{"compound": "Sn3Au3K", "space_group": "Pmmn, #59", "system": "(100) slab, film thickness 4.7 Å", "method": "vdW-DF-C09", "CBM depth below vacuum [eV]": 3.24}
{"compound": "AuKCl2", "space_group": "C2/m, #12", "system": "(010) slab, film thickness 14.8 Å", "method": "mBEEF", "CBM depth below vacuum [eV]": 2.54}
{"compound": "MoSSe", "system": "P incorporated on the S sublattice (P_{S}) in a sheet, substituted fraction x = 1/12", "method": "DFT-HSE06", "remark": "doubtful", "CBM depth below vacuum [eV]": 5.52}
{"compound": "As5P", "space_group": "Aem2, #39", "system": "2D form, 2-layer-thick film", "method": "HSEsol", "remark": "doubtful", "CBM depth below vacuum [eV]": 3.89}
{"compound": "MgRbSbBr6", "space_group": "P312, #149", "system": "(11-20) slab, film thickness 3.5 Å", "method": "PBEsol+D3", "remark": "doubtful: the cell's symmetry or starting geometry may have kept it from a lower structure", "CBM depth below vacuum [eV]": 4.04}
{"compound": "wolframite-type ScNbO4", "space_group": "P2/c", "system": "(010) surface, 17.0 Å film", "method": "r2SCAN+D3(BJ)-ATM", "CBM depth below vacuum [eV]": 3.27}
{"compound": "Ga2In3P2Sb3", "space_group": "R3m, #160", "system": "(11-20) slab, film thickness 6.5 Å", "method": "DFT-HSE06", "CBM depth below vacuum [eV]": 4.36}
{"compound": "Si2CGe", "space_group": "Fmm2, #42", "system": "(100) slab, film thickness 7.0 Å", "method": "TM", "CBM depth below vacuum [eV]": 4.25}
{"compound": "Li3LaAs2", "space_group": "P-3m1", "system": "(10-10) surface, 11.2 Å film", "method": "DFT-HSE06", "CBM depth below vacuum [eV]": 3.44}
{"compound": "SrGaAlSe4", "space_group": "P4/nbm", "system": "(100) surface, 11.5 Å film", "method": "HISS", "CBM depth below vacuum [eV]": 3.51}
{"compound": "ordered InP0.4As0.6", "space_group": "C2, #5", "system": "(100) slab, film thickness 14.2 Å", "method": "DFT-HSE06", "CBM depth below vacuum [eV]": 3.52}
{"compound": "ordered Ge0.4Si0.6", "space_group": "C2/c, #15", "system": "(001) slab, film thickness: 12.4 Å, termination: H", "method": "DFT-r2SCAN", "CBM depth below vacuum [eV]": 3.48}
{"compound": "HfSHBr", "system": "2D form", "method": "HSEsol", "remark": "doubtful", "CBM depth below vacuum [eV]": 4.03}
{"compound": "CdSr2Sb2", "space_group": "Cmc2_1, #36", "system": "(010) slab, film thickness 8.8 Å", "method": "DFT-HSE06", "CBM depth below vacuum [eV]": 2.12}
{"compound": "LuYO3", "space_group": "R-3, #148", "system": "(0001) slab, film thickness 9.9 Å", "method": "DFT-HSE06", "CBM depth below vacuum [eV]": 0.90}
{"compound": "ThSe2Cl2", "space_group": "C2/m, #12", "system": "2D form, 3-layer-thick film", "method": "r2SCAN+D3(BJ)", "CBM depth below vacuum [eV]": 4.45}